crystal	case	method	remark	Cu 2p3/2 BE (vs. EF, one-point calibration to experiment) [eV]	ΔEB(Cu 2p3/2) relative to the substrate line [eV]
pristine copper (111) substrate	surface Cu atom (bonded to 9 Cu, and to Cu of the adsorbate; level with the adsorbate-free surface's top heavy atom; one of 3 alike) beside the adsorbed product of the step Cu(acac)2 → Cu(acac)* + acac*, adsorption density 1.14 nm⁻²	PBEsol ΔSCF on r2SCAN+rVV10 geometries	its lab check passed, but had no case like this; the product may have lower forms	932.62	-0.20